- vitreous GeS2, reaction S-S + HBr → S-Br + H-S of one molecule with one S-S bond, at one 2.06 Å bond picked for a low product, with the attacked S bonded to 1 S and 1 Ge, and the leaving S to 1 S and 1 Ge at an angle of 114° to the bond: r2SCAN+rVV10 (remark: not checked against measurements; a learned potential made the glass) relative energy ΔE of the reactant complex (free gas + empty glass = 0) -0.50 eV
- Si-rich hydrogenated amorphous silicon nitride (a-SiN:H, 13 at.% H, Si52N56H16 supercell), reaction Si-Si + NH3 → Si-NH2 + H-Si of one molecule with one Si-Si bond, at one 2.43 Å bond picked for a low transition state, with the attacked Si bonded to 3 N and 1 Si, and the leaving Si to 1 H, 2 N and 1 Si at angles of 106°, 110° and 117° to the bond: r2SCAN on r2SCAN+rVV10 geometries (remark: not checked against measurements; the glass is a bond-switching model) relative energy ΔE of the reactant complex (free gas + empty glass = 0) -0.11 eV
- amorphous SiOCN with 11 at.% H (Si40O40N18C10H14 model), reaction Si-O + HBr → Si-Br + H-O of one molecule with one Si-O bond, at one 1.63 Å bond picked for a low transition state, with the attacked Si bonded to 4 O, and the leaving O to 2 Si at an angle of 156° to the bond: r2SCAN+rVV10 (remark: not checked against measurements; the glass is a bond-switching model) relative energy ΔE of the reactant complex (free gas + empty glass = 0) -0.60 eV
- porous low-k organosilicate glass (SiCOH) with two methyl groups per three Si atoms (simulated as Si27C18O45H54), reaction Si-O + CH3OH → Si-OCH3 + H-O of one molecule with one Si-O bond, at one 1.61 Å bond picked as typical, with the attacked Si bonded to 4 O, and the leaving O to 2 Si at an angle of 143° to the bond: rev-vdW-DF2 on r2SCAN+rVV10 geometries (remark: not checked against measurements; the glass is a bond-switching model) relative energy ΔE of the reactant complex (free gas + empty glass = 0) -0.47 eV
- non-crystalline SiCN hydrogenated to 21 at.% H (cell formula Si46N32C26H28), reaction Si-H + HBr → Si-Br + H2 of one molecule with one Si-H bond, at one 1.49 Å bond picked for a low transition state, with the attacked Si bonded to H at 1.49, N at 1.81, C at 1.94 and C at 2.13 Å, and the leaving H to 1 Si: r2SCAN on r2SCAN+rVV10 geometries (remark: not checked against measurements; the glass is a bond-switching model; this glass's gap and easiest reactions may be those of defects) relative energy ΔE of the reactant complex (free gas + empty glass = 0) -0.16 eV
- amorphous GeO2, reaction Ge-O + NH3 → Ge-NH2 + H-O of one molecule with one Ge-O bond, at one 1.75 Å bond picked for a low transition state, with the attacked Ge bonded to 4 O, and the leaving O to 2 Ge at an angle of 160° to the bond: rev-vdW-DF2 on r2SCAN+rVV10 geometries (remark: not checked against measurements; a learned potential made the glass) relative energy ΔE of the reactant complex (free gas + empty glass = 0) -1.09 eV
- amorphous SiO2 of ordinary density, built by bond switching, reaction Si-O + HBr → Si-Br + H-O of one molecule with one Si-O bond, at one 1.64 Å bond picked for a low transition state, with the attacked Si bonded to 4 O, and the leaving O to 2 Si at an angle of 113° to the bond: r2SCAN+rVV10 (remark: not checked against measurements; the glass is a bond-switching model) relative energy ΔE of the reactant complex (free gas + empty glass = 0) -0.26 eV
- vitreous GeSe2, reaction Se-Se + HCl → Se-Cl + H-Se of one molecule with one Se-Se bond, at one 2.4 Å bond picked for a low transition state, with the attacked Se bonded to 1 Ge and 1 Se, and the leaving Se to 1 Ge and 1 Se at an angle of 94° to the bond: r2SCAN+rVV10 (remark: not checked against measurements; a learned potential made the glass) relative energy ΔE of the reactant complex (free gas + empty glass = 0) 0.14 eV